Calculated properties

compound  symmetry  case  method  remark  surface energy [J/m²]
MoCr4  I4/m  (100) surface, 16.1 Å film  PET-OMat-S (machine-learned potential)  -  3.12
ordered Mg0.5Hg0.5S(1 0 0) slab  No. 33  t_film = 14.2 Å  PBEsol  -  0.39
AlPdMg2(0001) slab  No. 194  t_film = 4.3 Å  PET-MAD-S 1.6 (machine-learned potential)  -  0.89
Rh4Ni5  I4/mmm  (100) surface, 11.6 Å film  PBEsol  -  2.81
Co7Mn3(1 0 1) slab  No. 123  t_film = 9.6 Å  HSE06  not the ground state; doubtful: it includes the strain energy of another functional's geometry  1.81
ordered InP0.5Sb0.5(0 1 0) slab  No. 8  t_film = 4.4 Å  HISS+SOC  doubtful: it includes the strain energy of another functional's geometry  0.45
Sn2Au(0 0 1) slab  No. 15  t_film = 4.3 Å  HISS  doubtful: it includes the strain energy of another functional's geometry  0.56
CaZn2Al2  I4/mmm  (100) surface, 4.1 Å film  HISS  doubtful: it includes the strain energy of another functional's geometry  1.10